{"formula": "orthorhombic Al₂GaN₄Sc", "sg": "Cmmm", "case": "under 16 GPa", "xc": "WC", "computed E_g [eV]": 2.06}
{"formula": "orthorhombic NbSiW", "sg": "Pnma", "xc": "r2SCAN+SOC", "computed E_g [eV]": 0.00}
{"formula": "ZrHf2SSe5", "sg": "P3m1", "case": "on the lattice of ZrPt2SSe5", "xc": "TM", "computed E_g [eV]": 0.00}
{"formula": "stannite CdCu₂GeS₄", "xc": "HSE06", "computed E_g [eV]": 1.66, "observed": "CdCu2GeS4 (wurtz-stannite, Pmn21): band gap 2.0 eV (300 K, average or recommended value)"}
{"formula": "trigonal Mg₂Pb₂SSe₃", "sg": "P3m1", "case": "lattice fixed to that of Mg₂Cd₂SSe₃", "xc": "HSE06", "computed E_g [eV]": 1.69}
{"formula": "MnGa2Sn6", "sg": "P-62m", "xc": "AM05", "remark": "not the ground state", "computed E_g [eV]": 0.00}
{"formula": "monoclinic CdCoMg₂Zn₂", "sg": "C2/m", "xc": "HSE06", "computed E_g [eV]": 0.00}
{"formula": "tetragonal CdGeSe₄Zn", "sg": "I-4", "xc": "DSH", "computed E_g [eV]": 2.94}
{"formula": "PtRhB2", "sg": "F222", "xc": "r²SCAN", "computed E_g [eV]": 0.00}
{"formula": "orthorhombic MoRu", "sg": "Pmma", "xc": "MS-PBEl", "computed E_g [eV]": 0.00, "observed": "Mo0.5Ru0.5 (alloy): band gap 0 eV (a metal, no gap)"}
{"formula": "tetragonal AgAuIr₂Sn₈", "sg": "I4/mmm", "case": "strained +6.75% in shear between [001] and [100]", "xc": "r²SCAN", "computed E_g [eV]": 0.00}
{"formula": "ZrTiSi", "sg": "Fmmm", "xc": "PBEsol+DMFT", "computed E_g [eV]": 0.00}
{"formula": "CsNaLiF3", "sg": "I4mm", "xc": "DD-RSH-CAM+SOC", "computed E_g [eV]": 12.27}
{"formula": "SnZnS2", "sg": "P3m1", "xc": "mTASK", "computed E_g [eV]": 1.83}
{"formula": "cubic AsAuBaCa", "sg": "F-43m", "case": "lattice fixed to that of BaCaAuSb", "xc": "HSE12s", "computed E_g [eV]": 0.80}
{"formula": "Mg2Zn3CdSe4Te2", "sg": "Cm", "xc": "GW (G₀W₀@PBEsol)", "computed E_g [eV]": 1.54}